Calculated properties

According to HSE, the point defect La_In in InAl7N8 (space group Cm, no. 8) (ordered alloy) has a ZPL energy for electron capture by the +1 charge state of 3.81 eV, a reorganisation energy λ for electron capture by a centre of charge +1 of 0.77 eV, a mean phonon energy ħω for electron capture at q = +1 of 70 meV, a lower bound on the Huang–Rhys factor S for electron capture in charge state +1 of 10.9, a classical nonradiative multiphonon (NMP) barrier for electron capture in charge state +1 of 3.01 eV and a PL peak position for radiative electron capture by the +1 charge state of 3.04 eV.

According to HSE, the point defect Hf_Mg in rutile magnesium difluoride has an E_ZPL (hole capture, initial charge +1) of 6.07 eV, a relaxation energy E_rel (hole capture, initial charge +1) of 1.62 eV, an average vibrational quantum for hole capture by a center of charge +1 of 63 meV, a lower bound on the Huang–Rhys factor S for hole capture in charge state +1 of 25.8, a classical barrier height Eb for nonradiative h⁺ capture at q = +1 of 3.06 eV and a peak emission energy Eem for hole capture at charge +1 (if radiative) of 4.45 eV.

At the r2SCAN with HSE06 band edges level, H on N's site in β-Si3N4 (space group P63/m) (on the 2c site with 3 Si neighbours at a mean 1.73 Å) shows a ZPL energy for electron capture by the +2 charge state of 3.51 eV, a reorganisation energy λ for electron capture by a centre of charge +2 of 1.15 eV, a mean phonon energy ħω for electron capture at q = +2 of 72 meV, a lower bound on the Huang–Rhys factor S for electron capture in charge state +2 of 16.0, a classical nonradiative multiphonon (NMP) barrier for electron capture in charge state +2 of 1.21 eV and a free-to-bound emission linewidth at 300 K (electron capture in charge state +2) of 0.72 eV.

According to HSE, the point defect Ba_In in zinc-blende indium monophosphide (remark: a charge may not be stable; not checked against measurements) has a ZPL energy for electron capture by the 0 charge state of 0.83 eV, a reorganisation energy λ for electron capture by a centre of charge 0 of 0.37 eV, a mean phonon energy ħω for electron capture at q = 0 of 22 meV, a classical nonradiative multiphonon (NMP) barrier for electron capture in charge state 0 of 0.14 eV, a PL peak position for radiative electron capture by the 0 charge state of 0.45 eV and a free-to-bound emission linewidth at 300 K (electron capture in charge state 0) of 0.34 eV.

According to HSE, the point defect Mo_i in ceria (ceric oxide) (remark: a lower state may be missing; a charge may not be stable; this method missed its lab check on levels) has an E_ZPL (hole capture, initial charge +3) of 1.87 eV, a relaxation energy E_rel (hole capture, initial charge +3) of 0.62 eV, an average vibrational quantum for hole capture by a center of charge +3 of 56 meV, a lower bound on the Huang–Rhys factor S for hole capture in charge state +3 of 11.2, a classical barrier height Eb for nonradiative h⁺ capture at q = +3 of 0.62 eV and a peak emission energy Eem for hole capture at charge +3 (if radiative) of 1.25 eV.

According to HSE, the point defect Sc_W in 2H-tungsten(IV) selenide (remark: not checked against measurements) has a ZPL energy for electron capture by the 0 charge state of 1.10 eV, a reorganisation energy λ for electron capture by a centre of charge 0 of 0.02 eV, a PL peak position for radiative electron capture by the 0 charge state of 1.08 eV and a free-to-bound emission linewidth at 300 K (electron capture in charge state 0) of 0.08 eV.

According to DD-RSH-CAM, the point defect Mo_Y in rhombohedral yttrium oxide fluoride (space group R-3m, no. 166) has a ZPL energy for electron capture by the +2 charge state of 4.90 eV, a reorganisation energy λ for electron capture by a centre of charge +2 of 1.43 eV, a mean phonon energy ħω for electron capture at q = +2 of 82 meV, a lower bound on the Huang–Rhys factor S for electron capture in charge state +2 of 17.4, a classical nonradiative multiphonon (NMP) barrier for electron capture in charge state +2 of 2.10 eV and a PL peak position for radiative electron capture by the +2 charge state of 3.47 eV.

At the r2SCAN with HSE06 band edges level, the point defect Ni_Mg in B1 magnesium monoxide (remark: this method missed its lab check on levels) shows a ZPL energy for electron capture by the +1 charge state of 5.03 eV, a reorganisation energy λ for electron capture by a centre of charge +1 of 1.32 eV, a mean phonon energy ħω for electron capture at q = +1 of 71 meV, a lower bound on the Huang–Rhys factor S for electron capture in charge state +1 of 18.5, a classical nonradiative multiphonon (NMP) barrier for electron capture in charge state +1 of 2.62 eV and a free-to-bound emission linewidth at 300 K (electron capture in charge state +1) of 0.77 eV.

According to HSE, the point defect C_N in wurtzite indium mononitride (space group P6_3mc, no. 186) (remark: an unsure finite-size correction; this method missed its lab check on levels) has an E_ZPL (hole capture, initial charge -1) of 0.51 eV.

According to HSE, the point defect C_Si in alpha-quartz silicon(IV) oxide (space group P3_221, no. 154) (remark: a charge may not be stable) has a ZPL energy for electron capture by the +1 charge state of 6.94 eV, a reorganisation energy λ for electron capture by a centre of charge +1 of 2.94 eV, a mean phonon energy ħω for electron capture at q = +1 of 63 meV, a lower bound on the Huang–Rhys factor S for electron capture in charge state +1 of 46.6, a classical nonradiative multiphonon (NMP) barrier for electron capture in charge state +1 of 1.37 eV and a PL peak position for radiative electron capture by the +1 charge state of 4.01 eV.

According to r2SCAN with HSE06 band edges, the point defect Cd_Cu in cuprite red copper oxide (remark: this method missed its lab check on levels) has an E_ZPL (hole capture, initial charge 0) of 1.25 eV, a relaxation energy E_rel (hole capture, initial charge 0) of 0.15 eV, an average vibrational quantum for hole capture by a center of charge 0 of 32 meV, a classical barrier height Eb for nonradiative h⁺ capture at q = 0 of 2.00 eV and a photoluminescence linewidth at 300 K for recombination of a valence-band hole with the defect in charge state 0 of 0.22 eV.

According to HSE, interstitial Zn in zinc-blende GaAs (space group F-43m) (remark: a lower state may be missing; this method missed its lab check on levels) has an E_ZPL (hole capture, initial charge +1) of 0.97 eV, a relaxation energy E_rel (hole capture, initial charge +1) of 0.11 eV, a peak emission energy Eem for hole capture at charge +1 (if radiative) of 0.86 eV and a photoluminescence linewidth at 300 K for recombination of a valence-band hole with the defect in charge state +1 of 0.18 eV.

According to r2SCAN with HSE06 band edges, the point defect P_Te in alpha-tellurium(IV) oxide (remark: a charge may not be stable; this method missed its lab check on levels) has an E_ZPL (hole capture, initial charge -1) of 2.46 eV, a relaxation energy E_rel (hole capture, initial charge -1) of 0.78 eV, an average vibrational quantum for hole capture by a center of charge -1 of 56 meV, a classical barrier height Eb for nonradiative h⁺ capture at q = -1 of 0.92 eV and a photoluminescence linewidth at 300 K for recombination of a valence-band hole with the defect in charge state -1 of 0.55 eV.

According to DD-RSH-CAM, the point defect Ru_Ga in cubic gallium monophosphide has an E_ZPL (hole capture, initial charge -1) of 1.45 eV, a relaxation energy E_rel (hole capture, initial charge -1) of 0.29 eV, an average vibrational quantum for hole capture by a center of charge -1 of 28 meV, a lower bound on the Huang–Rhys factor S for hole capture in charge state -1 of 10.6, a classical barrier height Eb for nonradiative h⁺ capture at q = -1 of 1.14 eV and a peak emission energy Eem for hole capture at charge -1 (if radiative) of 1.16 eV.

According to HSE, the point defect Ce_W in 2H-tungsten(IV) sulfide (space group P6_3/mmc, no. 194) (remark: not checked against measurements) has a ZPL energy for electron capture by the -1 charge state of 0.84 eV, a reorganisation energy λ for electron capture by a centre of charge -1 of 0.03 eV, a PL peak position for radiative electron capture by the -1 charge state of 0.81 eV and a free-to-bound emission linewidth at 300 K (electron capture in charge state -1) of 0.09 eV.

At the HSE level, the point defect Mo_i in BN (boron nitride) (space group F-43m, no. 216) (remark: a lower state may be missing; not converged with the cell's size; this method missed its lab check on levels) shows a ZPL energy for electron capture by the +1 charge state of 3.55 eV, a reorganisation energy λ for electron capture by a centre of charge +1 of 0.53 eV, a mean phonon energy ħω for electron capture at q = +1 of 138 meV, a lower bound on the Huang–Rhys factor S for electron capture in charge state +1 of 3.8, a classical nonradiative multiphonon (NMP) barrier for electron capture in charge state +1 of 4.31 eV and a PL peak position for radiative electron capture by the +1 charge state of 3.02 eV.

At the HSE level, the point defect Sn_As in CuAu-I GaAlAs2 (ordered alloy) (remark: a lower state may be missing; not checked against measurements) shows a ZPL energy for electron capture by the 0 charge state of 1.34 eV, a reorganisation energy λ for electron capture by a centre of charge 0 of 0.24 eV, a mean phonon energy ħω for electron capture at q = 0 of 29 meV, a lower bound on the Huang–Rhys factor S for electron capture in charge state 0 of 8.3, a classical nonradiative multiphonon (NMP) barrier for electron capture in charge state 0 of 1.25 eV and a PL peak position for radiative electron capture by the 0 charge state of 1.10 eV.

At the DD-RSH-CAM level, the point defect H_O in tetragonal lead(II) titanate (lattice site of multiplicity 1 and Wyckoff letter b, bonded to 1 Ti, bond lengths averaging 1.76 Å) (remark: this method missed its lab check on levels) shows an E_ZPL (hole capture, initial charge 0) of 2.33 eV, a relaxation energy E_rel (hole capture, initial charge 0) of 1.08 eV, an average vibrational quantum for hole capture by a center of charge 0 of 97 meV, a lower bound on the Huang–Rhys factor S for hole capture in charge state 0 of 11.0, a classical barrier height Eb for nonradiative h⁺ capture at q = 0 of 0.37 eV and a peak emission energy Eem for hole capture at charge 0 (if radiative) of 1.25 eV.

At the HSE level, the point defect N_O in c-diindium trioxide (remark: not checked against measurements) shows an E_ZPL (hole capture, initial charge -1) of 1.92 eV, a relaxation energy E_rel (hole capture, initial charge -1) of 0.91 eV, an average vibrational quantum for hole capture by a center of charge -1 of 47 meV, a lower bound on the Huang–Rhys factor S for hole capture in charge state -1 of 19.5, a classical barrier height Eb for nonradiative h⁺ capture at q = -1 of 0.28 eV and a peak emission energy Eem for hole capture at charge -1 (if radiative) of 1.01 eV.

At the r2SCAN with HSE06 band edges level, Mo on C's site in C (space group Fd-3m) (remark: not converged with the cell's size) shows an E_ZPL (hole capture, initial charge -1) of 4.11 eV, a relaxation energy E_rel (hole capture, initial charge -1) of 0.05 eV and a photoluminescence linewidth at 300 K for recombination of a valence-band hole with the defect in charge state -1 of 0.12 eV.

According to HSE, the point defect Cr_Ge in alpha-germanium(II) telluride (space group R3m, no. 160) (remark: this method missed its lab check on levels) has an E_ZPL (hole capture, initial charge -1) of 0.50 eV, a relaxation energy E_rel (hole capture, initial charge -1) of 0.10 eV, a peak emission energy Eem for hole capture at charge -1 (if radiative) of 0.40 eV and a photoluminescence linewidth at 300 K for recombination of a valence-band hole with the defect in charge state -1 of 0.17 eV.

According to r2SCAN with HSE06 band edges, the point defect B_O in normal spinel magnesium aluminium oxide (remark: an unsure finite-size correction) has an E_ZPL (hole capture, initial charge +2) of 3.76 eV, a relaxation energy E_rel (hole capture, initial charge +2) of 1.53 eV, an average vibrational quantum for hole capture by a center of charge +2 of 86 meV, a lower bound on the Huang–Rhys factor S for hole capture in charge state +2 of 17.8, a classical barrier height Eb for nonradiative h⁺ capture at q = +2 of 0.81 eV and a photoluminescence linewidth at 300 K for recombination of a valence-band hole with the defect in charge state +2 of 0.88 eV.

At the DD-RSH-CAM level, the point defect Sb_Pb in Pb2ZrTiO6 (lead zirconate titanate 50/50) (space group R3m, no. 160) (substitutional site 3a, coordination number 9 with O ligands, mean bond length at the site 2.77 Å) (remark: this method missed its lab check on levels) shows an E_ZPL (hole capture, initial charge 0) of 3.30 eV, a relaxation energy E_rel (hole capture, initial charge 0) of 1.23 eV, an average vibrational quantum for hole capture by a center of charge 0 of 72 meV, a classical barrier height Eb for nonradiative h⁺ capture at q = 0 of 0.88 eV, a peak emission energy Eem for hole capture at charge 0 (if radiative) of 2.08 eV and a photoluminescence linewidth at 300 K for recombination of a valence-band hole with the defect in charge state 0 of 0.75 eV.

According to HSE, Ni on Y's site in YAl3N4 (space group Cm) (an ordered alloy) (remark: this method missed its lab check on levels) has a ZPL energy for electron capture by the 0 charge state of 1.91 eV, a reorganisation energy λ for electron capture by a centre of charge 0 of 0.63 eV, a mean phonon energy ħω for electron capture at q = 0 of 83 meV, a lower bound on the Huang–Rhys factor S for electron capture in charge state 0 of 7.7, a classical nonradiative multiphonon (NMP) barrier for electron capture in charge state 0 of 0.65 eV and a PL peak position for radiative electron capture by the 0 charge state of 1.28 eV.

According to DD-RSH-CAM, the point defect Al_i in rutile titanium(IV) oxide (remark: a lower state may be missing; this method missed its lab check on levels) has an E_ZPL (hole capture, initial charge +2) of 3.33 eV, a relaxation energy E_rel (hole capture, initial charge +2) of 1.16 eV, an average vibrational quantum for hole capture by a center of charge +2 of 80 meV, a lower bound on the Huang–Rhys factor S for hole capture in charge state +2 of 14.4, a classical barrier height Eb for nonradiative h⁺ capture at q = +2 of 1.02 eV and a peak emission energy Eem for hole capture at charge +2 (if radiative) of 2.17 eV.

At the HSE level, the point defect O_N in Si2CN4 (silicon carbodiimide nitride) (space group Aea2, no. 41) (lattice site of multiplicity 8 and Wyckoff letter b, bonded to 1 C, bond lengths averaging 1.21 Å) (remark: this method missed its lab check on levels) shows a ZPL energy for electron capture by the +1 charge state of 2.93 eV, a reorganisation energy λ for electron capture by a centre of charge +1 of 2.64 eV, a mean phonon energy ħω for electron capture at q = +1 of 44 meV, a lower bound on the Huang–Rhys factor S for electron capture in charge state +1 of 59.8 and a classical nonradiative multiphonon (NMP) barrier for electron capture in charge state +1 of 0.01 eV.

At the r2SCAN with HSE06 band edges level, the point defect Zn_i in FeSi-type ruthenium monosilicide (remark: an unsure finite-size correction; a lower state may be missing; this method missed its lab check on levels) shows an E_ZPL (hole capture, initial charge +1) of 0.42 eV, a relaxation energy E_rel (hole capture, initial charge +1) of 0.06 eV and a photoluminescence linewidth at 300 K for recombination of a valence-band hole with the defect in charge state +1 of 0.13 eV.

At the HSE level, the point defect Nb_Si in 4H-carborundum (substitutional site 2a, coordination number 4 with C ligands, mean bond length at the site 1.88 Å) shows an E_ZPL (hole capture, initial charge 0) of 2.09 eV, a relaxation energy E_rel (hole capture, initial charge 0) of 0.37 eV, an average vibrational quantum for hole capture by a center of charge 0 of 86 meV, a lower bound on the Huang–Rhys factor S for hole capture in charge state 0 of 4.3, a classical barrier height Eb for nonradiative h⁺ capture at q = 0 of 2.01 eV and a peak emission energy Eem for hole capture at charge 0 (if radiative) of 1.72 eV.

At the HSE level, interstitial Ru in ferroelectric LiNbO3 (space group R3c) (remark: a lower state may be missing; the guest may have taken a host atom's site; this method missed its lab check on levels) shows an E_ZPL (hole capture, initial charge +3) of 2.67 eV, a relaxation energy E_rel (hole capture, initial charge +3) of 1.15 eV, an average vibrational quantum for hole capture by a center of charge +3 of 68 meV, a lower bound on the Huang–Rhys factor S for hole capture in charge state +3 of 17.0, a classical barrier height Eb for nonradiative h⁺ capture at q = +3 of 0.51 eV and a peak emission energy Eem for hole capture at charge +3 (if radiative) of 1.53 eV.

According to r2SCAN with HSE06 band edges, Mo on Al's site in zinc-blende AlP (space group F-43m) has an E_ZPL (hole capture, initial charge 0) of 1.62 eV, a relaxation energy E_rel (hole capture, initial charge 0) of 0.24 eV, an average vibrational quantum for hole capture by a center of charge 0 of 41 meV, a lower bound on the Huang–Rhys factor S for hole capture in charge state 0 of 6.0, a classical barrier height Eb for nonradiative h⁺ capture at q = 0 of 1.92 eV and a photoluminescence linewidth at 300 K for recombination of a valence-band hole with the defect in charge state 0 of 0.29 eV.

At the DD-RSH-CAM level, the point defect Au_Zn in zinc-blende ZnSe (space group F-43m, no. 216) (remark: a charge may not be stable; this method missed its lab check on levels) shows a ZPL energy for electron capture by the 0 charge state of 2.06 eV, a reorganisation energy λ for electron capture by a centre of charge 0 of 0.24 eV, a mean phonon energy ħω for electron capture at q = 0 of 25 meV, a lower bound on the Huang–Rhys factor S for electron capture in charge state 0 of 9.6, a classical nonradiative multiphonon (NMP) barrier for electron capture in charge state 0 of 3.51 eV and a PL peak position for radiative electron capture by the 0 charge state of 1.83 eV.

At the HSE level, the point defect Mo_i in diamond cubic elemental silicon (space group Fd-3m, no. 227) (remark: a lower state may be missing; this method missed its lab check on levels) shows a ZPL energy for electron capture by the +1 charge state of 0.83 eV, a reorganisation energy λ for electron capture by a centre of charge +1 of 0.09 eV, a mean phonon energy ħω for electron capture at q = +1 of 37 meV, a lower bound on the Huang–Rhys factor S for electron capture in charge state +1 of 2.4, a classical nonradiative multiphonon (NMP) barrier for electron capture in charge state +1 of 1.49 eV and a PL peak position for radiative electron capture by the +1 charge state of 0.74 eV.